Computed values

SnSi₅ (C2/m, No. 12); GGA-PBEsol; lowest ω_opt(Γ) (< 0 if imaginary) 56.70 cm-1
layered hexagonal MgMoN₂; TPSSh; theoretical energy gap 1.21 eV
Co₂NiRu₅ (I4/mmm, No. 139); r2SCAN+rVV10; N(E) within ~0.2 eV of EF 1.147 states/eV per atom; DOS spin polarization near EF -3.74 %; largest local magnetic moment (spin contribution) 1.585 Bohr magnetons
Ru₂PtAg (Pmmm, No. 47); HSE06 (remark: doubtful: it includes the strain energy of another functional's geometry); formation energy from the elements 0.47 eV atom⁻¹
LiTiTe₂ (P-3m1, No. 164), lattice fixed to that of LiScTe₂; r²SCAN; N(E) within ~0.2 eV of EF 0.576 states/eV per atom; Fermi velocity averaged over the Fermi surface 1.264 10⁵ m/s; DOS spin polarization near EF 99.99 %; largest local magnetic moment (spin contribution) 1.033 Bohr magnetons
MgScGa₂ (P4/mmm, No. 123); HISS (remark: without LO-TO splitting); highest-frequency Γ mode without LO–TO splitting 313 cm-1
Au₂CuSn (R3m, No. 160); r²SCAN; N(E) within ~0.2 eV of EF 0.329 states/eV per atom; Fermi velocity averaged over the Fermi surface 10.10 10⁵ m/s; direction-averaged Drude plasma frequency 7.372 eV; unscreened plasma energy in the basal plane 7.530 eV; c-axis Drude plasma frequency 7.047 eV; ρ × λ (directional average) 10.40 10⁻¹⁶ Ω m²
Ti2NiAl9 (P-1); GGA-PBEsol; mean Ti–neighbor distance (12 nearest neighbors) 2.811 Å
BaAlInO₄ (P6₃, No. 173); HSE06 (remark: doubtful: it includes the strain energy of another functional's geometry); mixing energy relative to BaAl₂O₄ and BaIn₂O₄ in the P6322 structure -1.985 meV atom⁻¹
Li₂LaAlTe₄ (P2/m, No. 10); PET-MAD-S 1.6 (machine-learned potential); lowest ω_opt(Γ) (< 0 if imaginary) -49.67 cm-1
SrTiNb₂O₈ (C2/m, No. 12), lattice fixed to that of SrGeNb₂O₈; HSE12s; theoretical energy gap 4.82 eV
CaLuS₂ (P4/mmm, No. 123); LAK; N(E) within ~0.2 eV of EF 0.259 states/eV per atom; Fermi velocity averaged over the Fermi surface 8.567 10⁵ m/s